low-density amorphous InGaZnO<sub>4</sub> (4.75 g/cm³), Zn atom (bonded to 4 O; 2.74 Å from the defect) at interstitial H (charge +1; as a hydroxyl; nearest metals Zn at 2.4 Å, Ga at 2.5 Å, Zn at 2.7 Å, Zn at 3.3 Å and Zn at 3.3 Å)
functional: HSE06 on r²SCAN geometries
remark: such values missed their lab check; a learned potential made the glass; includes a lasting rearrangement of the glass
quadrupole coupling C_Q of ⁶⁷Zn: 25.6 MHz